DFT results

Compound; Space group; System; Theory; Defect formation enthalpy ΔHf [eV]
In6S7; P21/m; neutral In vacancy, In-rich; r²SCAN+rVV10; 0.44
PbNi2V2O8; I4_1cd, #110; neutral oxygen vacancy, oxygen chemical potential at its upper limit; r²SCAN+U; 4.91
Rb4SiS4; P42/nmc; neutral Si vacancy, Si-rich; r²SCAN+rVV10; 5.10
In2Se5; C2/m, #12; neutral selenium vacancy, selenium chemical potential at its upper limit; r²SCAN+rVV10; 1.12
Rb2Pd3S4; Fddd, #70; neutral sulfur vacancy, sulfur chemical potential at its upper limit; DFT-r2SCAN; 2.16
Sr5V3O13; P63/m; neutral O vacancy, O-rich; DFT-r2SCAN; 0.22
half-Heusler LiMgP; F-43m; neutral Li vacancy, Li-rich; DFT-r2SCAN; 2.41
Ba3Au3Zn2; Cmcm, #63; neutral zinc vacancy, zinc chemical potential at its upper limit; DFT-r2SCAN; 0.28
Hg2Ir2O7; Fd-3m; neutral O vacancy, O-rich; DFT-r2SCAN; 0.94
MnP4O11; P-1, #2; neutral oxygen vacancy, oxygen chemical potential at its upper limit; r²SCAN+U; 3.77
Zr4CN3; R-3m; neutral N vacancy, N-rich; DFT-r2SCAN; 3.44
HgCd3Se4; P-43m; neutral Cd vacancy, Cd-rich; r²SCAN+rVV10; 3.20
Ti4N3; C2/m, #12; neutral nitrogen vacancy, nitrogen chemical potential at its upper limit; DFT-r2SCAN; 3.89
PbO; P4/nmm; neutral O vacancy, O-rich; DFT-r2SCAN; 3.79
ScInSe2; R-3m; neutral In vacancy, In-rich; DFT-r2SCAN; -0.45
AgBO2; Cc; neutral O vacancy, O-rich; DFT-r2SCAN; 3.83